Computed values

Crystal; System; Method; Remark; Result
aluminum nitride; Mg(Al)–v(Al) center, charge -1, spin 3/2, about Cs symmetry, nucleus: Al with 4 N at 1.86 to 1.89 Å, 5.01 Å from the atom with the most spin, mean of 2 alike; HSE06; -; "quadrupole coupling eQVzz/h of ²⁷Al -2.79 MHz; field-gradient asymmetry η 0.81; net spin on the atom (in its Voronoi cell) -0.001 electrons; net s spin on the atom (in its PAW sphere) -0.003 electrons; net p spin on the atom (in its PAW sphere) -0.005 electrons; net d spin on the atom (in its PAW sphere) 0.004 electrons"
monoclinic hafnium oxide; Lu(Hf)–Ti(Hf) center, energetically preferred configuration in each charge state; HSE06; "the supercell may bias an open shell's anisotropy; not checked against measurements"; "transition level above the valence band top at a hydrostatic volume change of -1.5% (0/-1) 0.535 eV; transition level above the valence band top at a hydrostatic volume change of +1.5% (0/-1) 0.497 eV; transition level above the valence band top at -2% biaxial strain in the (001) plane (0/-1) 0.502 eV; transition level above the valence band top at +2% biaxial strain in the (001) plane (0/-1) 0.548 eV; transition level above the valence band top at -1% strain under uniaxial stress along [100] (0/-1) 0.529 eV; transition level above the valence band top at +1% strain under uniaxial stress along [100] (0/-1) 0.493 eV"
InF3(01-12); ligand transfer F* + SOCl2 → Cl* + SOFCl, which hands Cl to a top In atom (originally bonded to 6 F), surface unit cell of 1.17 nm²; ωB97M-V//r2SCAN+rVV10; not checked against measurements; "adsorption energy before reaction (negative if bound) -0.65 eV; reaction energy (from the separated reactants to the separated products) -0.49 eV; reaction energy (from the separated reactants to the adsorbed products, before desorption) -0.66 eV; desorption energy of the gaseous product 0.17 eV"
tetragonal (P42/nmc) ZrO2 with Y on 3.12% of the cation sites, Gd on 3.12% of the cation sites and compensating vacancies on 1.56% of the O sites; stress-free, one quasi-random Zr30YGdO63 cell; HSE06; not checked against measurements; "shortest edge of the pseudocubic cell 5.094 Å; middle edge of the pseudocubic cell 5.100 Å; longest edge of the pseudocubic cell 5.184 Å"
orthorhombic (Pca2_1) Hf0.5Zr0.5O2(111) ferroelectric capacitor with Ru(0001) electrodes at zero bias; 6 cation planes thick, ordered alloy, hcp Ru strained to fit the film, abrupt single-domain model, polarization counted from cubic fluorite, with Mg in place of all the outermost cations and 1 O removed for each outermost cation at its top interface, at the top electrode; RPBE on r2SCAN+rVV10 geometries; "the same calculation in r2SCAN+rVV10 missed its lab check; includes any change in the interface's bonding"; change in the electron barrier on polarization switching (pointing away from the electrode minus toward it) 0.55 eV
Ga2O3 in the amorphous state; "H atom (of a hydroxyl; nearest O at 0.976 and 2.21 Å; its O has Ga at 1.88 Å (which has 4 O), Ga at 1.92 Å (4 O)) at an O vacancy holding two H (charge +2; as one H on metal and a hydroxyl; the missing O was bonded to 3 Ga; nearest metals Ga at 1.8 Å, Ga at 1.9 Å, Ga at 2.3 Å, Ga at 3.0 Å and Ga at 3.7 Å)"; HSE06 on r2SCAN geometries; "such values missed their lab check, which had only other elements; a learned potential made the glass"; "quadrupole coupling C_Q of ²H 0.263 MHz; field-gradient asymmetry η 0.09"
nitrided GeO2 on Ge(001); "added P atom (bonded to 3 O at 1.60 to 1.64 Å; 5.1 Å into the amorphous GeO2 from the interface) at a Ge dangling bond (backed by three O) with P in place of the Ge (charge 0; 5.1 Å into the amorphous GeO2 from the interface) in a stack"; r2SCAN ΔSCF on HSE06 geometries; "atoms' shifts narrowly missed their lab check; one small model of the interface"; core-level P 2p3/2 binding energy (from the valence band maximum of Ge, calibrated to one measured line) 132.10 eV
reaction AlH3(N(CH3)3)* → AlH2(N(CH3)3)* + H* on Al-terminated Al3Ti(110) precovered with 7.1 Br per nm²; 1.4 nm² surface supercell; rev-vdW-DF2; "the layer has a lower arrangement that the search missed; the surface itself rearranges; the layer rearranges into a higher form than its reference, and a lower one may exist; the search may have missed a lower arrangement of the layer; may include a further rebuilding of the surface"; "Al-H distance in the transition state (breaking bond) 2.25 Å; magnitude of the transition state's imaginary frequency (rigid slab) 434 cm-1; net Bader charge on the adsorbate in the transition state -0.97 e; zero-point correction to the forward barrier -0.08 eV"